crystal & space group & functional & remark & result \\
\hline
Eu$_{2}$MgH$_{6}$ & No. 164 & PBEsol+U+SOC & - & highest spin moment of any atom 6.695 Bohr magnetons; maximum absolute site-resolved orbital moment m$_{orb}$ 0.029 Bohr magnetons \\
Zr$_{2}$FeZn$_{3}$ & No. 194 & PBEsol & doubtful & highest spin moment of any atom 1.545 Bohr magnetons \\